DFT results

When the monoclinic Pt$_{6}$Ni$_{5}$Al (100) surface [C2/m] (film 12.9 angstroms in thickness) is calculated with BEEF-vdW, the E$_{vac}$ − E$_{F}$ is 5.42 eV.

When Se substituting for Te in a sheet of ZrTeHI (1 in 9) is calculated with r2SCAN meta-GGA, the calculated width of the largest electronic gap close to E$_{F}$ is 1.835 eV and the calculated occupied-unoccupied gap is 1.835 eV.

We ran HSE12 on Cs substituting for Rb in Rb2CoS2 [Ibam] (1 in 12) (remark: not the ground state) and found that its calculated width of the largest electronic gap close to E$_{F}$ is 3.530 eV, its calculated occupied-unoccupied gap is 3.530 eV, its net spin magnetization integrated over the cell is 18 Bohr magnetons and its maximum local spin moment is 2.648 Bohr magnetons.

We ran r²SCAN+D4 on the (001) surface of Cu2In [Cmcm] (6.4 Å film) (remark: doubtful) and found that its DOS near E$_{F}$ (about ±0.2 eV) is 0.465 states/eV per atom.

When the trigonal ordered Mg$_{0.25}$Zn$_{0.75}$S$_{0.25}$Se$_{0.75}$ (11$\bar{2}$0) surface [P3m1] (film 4.0 angstroms in thickness) is calculated with HSEsol, the calculated E$_{g}$^dir is 3.899 eV.

When monoclinic Hf$_{8}$W$_{4}$Al$_{11}$Sn [C2/m] is calculated with r2SCAN meta-GGA, the a is 10.71 Å, the unit cell dimension b is 10.53 Å and the lattice parameter c is 7.518 Å.

We ran MACE-MPA-0 (machine-learned potential) on trigonal Ti$_{2}$AgCu$_{3}$ [P3m1] and found that its shear modulus (VRH average) is 19.45 GPa, its Young's modulus E in the Hill approximation is 55.11 GPa, its stiffness matrix element C11 is 130.2 GPa, its stiffness matrix element C12 is 115.4 GPa, its stiffness matrix element C13 is 78.68 GPa and its stiffness matrix element C33 is 190.5 GPa.

We ran r²SCAN+SOC on the tetragonal V$_{3}$PdCu (110) surface [I4mm] (film 8.5 angstroms in thickness) and found that its surface energy is 2.28 J/m2.

When the tetragonal Ti$_{2}$TaZn (110) surface [P4/mmm] (film 4.5 angstroms in thickness) is calculated with AM05, the DOS near E$_{F}$ (about ±0.2 eV) is 1.314 states/eV per atom.

We ran DFT-LDA on the tetragonal IrRhGe$_{4}$ (110) surface [I4$_{1}$/amd] (film 6.2 angstroms in thickness) and found that its E$_{vac}$ − E$_{F}$ is 4.68 eV.

When a neutral missing F atom (VF) (next to 2 Mg) in Na$_{2}$MgAlF$_{7}$ weberite (44-atom host supercell) is calculated with HSE06 hybrid DFT, the calculated width of the largest electronic gap close to E$_{F}$ is 6.585 eV, the calculated occupied-unoccupied gap is 1.423 eV, the net spin magnetization integrated over the cell is 1 Bohr magnetons and the maximum local spin moment is 0.027 Bohr magnetons.

We ran r2SCAN meta-GGA on the (110) surface of TiFe2Si [Fm-3m] (9.9 Å film) and found that its E$_{vac}$ − E$_{F}$ is 4.40 eV.

We ran BEEF-vdW on Hf6TiC4N3 [R3m] and found that its DOS near E$_{F}$ (about ±0.4 eV) is 0.227 states/eV per atom.

When a Ta atom occupying a Mo lattice site (TaMo) (site 2 of 2) in rhombohedral TiMoC [R3m] (sublattice concentration 1/8) is calculated with DFT (PBEsol), the DOS near E$_{F}$ (about ±0.4 eV) is 0.766 states/eV per atom.

We ran PET-OMAD-S (machine-learned potential) on tetragonal TaNb$_{4}$Ge$_{3}$ [I4/mcm] and found that its volume per atom is 16.3 Å³ per atom.

When a neutral C self-interstitial (C$_\text{i}$) in cubic Si$_{8}$C$_{7}$Ge [F$\bar{4}$3m] (relative to the pure elements, supercell of 64 atoms) is calculated with DFT (PBEsol), the energy of formation is 4.30 eV.

We ran DFT-LDA on the trigonal CaMg$_{5}$P$_{4}$ (11$\bar{2}$0) surface [P$\bar{3}$m1] (film 8.4 angstroms in thickness) and found that its calculated E$_{g}$^dir is 1.196 eV.

When Ra2IrNiO6 [Fm-3m] is calculated with PBE0, the calculated width of the largest electronic gap close to E$_{F}$ is 2.160 eV, the calculated occupied-unoccupied gap is 2.160 eV and the maximum local spin moment is 1.769 Bohr magnetons.

We ran DFT-LDA on a Br atom occupying a S lattice site (BrS) in tetragonal CuZn$_{2}$GaS$_{4}$ [I$\bar{4}$2m] (6.25% Br-doped) and found that its calculated width of the largest electronic gap close to E$_{F}$ is 1.021 eV and its calculated occupied-unoccupied gap is 0.000 eV.

We ran DFT (PBEsol) on a Zn atom occupying a Pt lattice site (ZnPt) in orthorhombic Ir$_{2}$Pt [Cmcm] (sublattice concentration 1/12) and found that its DOS near E$_{F}$ (about ±0.4 eV) is 1.108 states/eV per atom.

We ran HSE06+D3(BJ) on a neutral missing Ga atom (VGa) in monoclinic GaI$_{2}$ (digallium tetraiodide) [C2/m] (24-atom host supercell) and found that its calculated width of the largest electronic gap close to E$_{F}$ is 1.541 eV, its calculated occupied-unoccupied gap is 0.242 eV and its maximum local spin moment is 0.158 Bohr magnetons.

We ran DFT-LDA on Ge2C [I41/amd] and found that its DOS near E$_{F}$ (about ±0.4 eV) is 0.166 states/eV per atom.

We ran r2SCAN meta-GGA on a neutral missing P atom (VP) (next to 1 Ga and 3 In) in orthorhombic In$_{5}$GaP$_{6}$ [C222] (relative to the pure elements, supercell of 24 atoms) and found that its energy of formation is 2.82 eV.

We ran MS-PBEl on a Ge atom occupying a Mo lattice site (GeMo) in Cr3Si-type Mo$_{3}$Al (sublattice concentration 1/24) and found that its DOS near E$_{F}$ (about ±0.4 eV) is 0.497 states/eV per atom.

We ran r2SCAN meta-GGA on an Au atom occupying a Rh lattice site (AuRh) in tetragonal Mn$_{2}$Ir$_{9}$Rh [P4/mmm] (sublattice concentration 1/4) and found that its DOS near E$_{F}$ (about ±0.4 eV) is 0.998 states/eV per atom, its spin polarization near the Fermi level is 29.56 %, its net spin magnetization integrated over the cell is 17.44 Bohr magnetons and its maximum local spin moment is 3.425 Bohr magnetons.

When the monoclinic ordered Cs$_{0.6}$Rb$_{0.4}$I (100) surface [C2/m] (film 22.9 angstroms in thickness) is calculated with mBEEF, the IP is 5.26 eV.

When a neutral missing Zn atom (VZn) in orthorhombic ordered Mg$_{0.25}$Cd$_{0.25}$Zn$_{0.5}$O [Pmm2] (32-atom host supercell) is calculated with TM, the net spin magnetization integrated over the cell is 1.988 Bohr magnetons and the maximum local spin moment is 0.237 Bohr magnetons.

We ran r²SCAN+SOC on the (11-20) surface of SrCuP [P-6m2] (18.2 Å film) (remark: doubtful: it includes the strain energy of another functional's geometry) and found that its surface energy is 0.98 J/m2.

We ran DFT (PBEsol) on the monoclinic V$_{6}$Mo (100) surface [C2/m] (film 4.4 angstroms in thickness) and found that its calculated energy band gap is 0.00 eV.

We ran HSE06 hybrid DFT on triclinic In$_{8}$PoS$_{7}$Se$_{4}$ [P1] (two widely spaced dopants) and found that its calculated width of the largest electronic gap close to E$_{F}$ is 2.287 eV, its calculated occupied-unoccupied gap is 2.287 eV and its defect pairing energy (negative when pairing is favourable) is -0.045 eV.

When tetragonal LaRu$_{2}$Sb$_{2}$ [I4/mmm] is calculated with r2SCAN meta-GGA, the a is 4.446 Å, the lattice parameter c is 11.14 Å, the D$_{calc}$ is 8.817 g/cc, the avg. NN distance r$_{NN}$ is 2.756 Å and the shortest nearest-neighbor distance is 2.576 Å.

When monoclinic La$_{3}$Pt$_{2}$Ge$_{4}$ [C2/m] is calculated with DFT (PBEsol), the K$_{0}$ is 93 GPa.